Simulation summary

PBEsol predicts that a neutral indium-on-scandium antisite defect (site 2 of 2) in ordered Sc0.8In0.2N [R-3m] (30 atoms/cell) has a mean outward shift of the defect site's first shell of neighbours of 0.072 Å and a largest shift of a host atom of 0.073 Å. PBEsol gives a neutral tantalum monovacancy in Hf1 N3 Nb1 Ta1 [P21/m] (24 atoms/cell) a mean outward shift of the defect site's first shell of neighbours of 0.070 Å and a largest shift of a host atom of 0.252 Å. PBE gives a neutral aluminum monovacancy in Al1 C1 Ta1 Zr1 [P-3m1] (32 atoms/cell) a mean outward shift of the defect site's first shell of neighbours of -0.013 Å and a largest shift of a host atom of 0.089 Å. r2SCAN+D3(BJ) predicts that a neutral selenium monovacancy (site 6 of 6) in ordered W0.5Mo0.5Se1.5Te0.5 [P3m1] (36 atoms/cell) has a mean outward shift of the defect site's first shell of neighbours of -0.127 Å and a largest shift of a host atom of 0.144 Å. PBEsol predicts that a neutral Si-on-Mn antisite in B20 MnSi [P213] (32-atom cell) has a mean outward shift of the defect site's first shell of neighbours of 0.032 Å and a largest shift of a host atom of 0.159 Å. r2SCAN predicts that a neutral S vacancy (site 3 of 6) in Cd5ZnS6 [P3m1] (48-atom cell) has a mean outward shift of the defect site's first shell of neighbours of -0.275 Å and a largest shift of a host atom of 0.471 Å. PBE gives a neutral mercury monovacancy (site 1 of 2) in Hg2 S3 Zn1 [P3m1] (24 atoms/cell) a mean outward shift of the defect site's first shell of neighbours of -0.144 Å and a largest shift of a host atom of 0.180 Å. PBE gives a neutral Mo vacancy in W2MoCrN4 [P3m1] (32-atom cell) (remark: doubtful) a mean outward shift of the defect site's first shell of neighbours of 0.019 Å and a largest shift of a host atom of 0.182 Å. PBE+D3(BJ) predicts that a neutral Hf vacancy (site 2 of 2) in HfZrS2Te2 [Pm] (24-atom cell) has a mean outward shift of the defect site's first shell of neighbours of -0.061 Å and a largest shift of a host atom of 0.399 Å. r2SCAN predicts that a neutral nickel monovacancy (site 2 of 3) in Ni1 Pt1 Si2 [Pm] (24 atoms/cell) has a mean outward shift of the defect site's first shell of neighbours of -0.040 Å and a largest shift of a host atom of 0.113 Å. PBEsol gives a neutral antimony monovacancy in La1 Sb2 Te2 Y1 [P4mm] (24 atoms/cell) a mean outward shift of the defect site's first shell of neighbours of -0.045 Å and a largest shift of a host atom of 0.111 Å. rev-vdW-DF2 gives a neutral selenium monovacancy (site 1 of 2) in ordered MoS0.5Se0.5Te [P3m1] (36 atoms/cell) a mean outward shift of the defect site's first shell of neighbours of 0.046 Å and a largest shift of a host atom of 0.107 Å. PBEsol gives a neutral In vacancy (site 1 of 3) in In5AlN6 [R3] (24-atom cell) a mean outward shift of the defect site's first shell of neighbours of 0.295 Å and a largest shift of a host atom of 0.338 Å. PBE gives a neutral thallium monovacancy (next to 2 In, 6 Tl and 4 Y) in In1 Tl5 Y2 [I4/mmm] (32 atoms/cell) a mean outward shift of the defect site's first shell of neighbours of -0.069 Å and a largest shift of a host atom of 0.163 Å. r2SCAN predicts that a neutral aluminum-on-gallium antisite defect in Al1 As3 B1 Ga1 [P3m1] (24 atoms/cell) has a mean outward shift of the defect site's first shell of neighbours of 0.002 Å and a largest shift of a host atom of 0.005 Å. r2SCAN predicts that a neutral vacancy in Ta [Im-3m] (32 atoms/cell) has a mean outward shift of the defect site's first shell of neighbours of -0.166 Å and a largest shift of a host atom of 0.166 Å.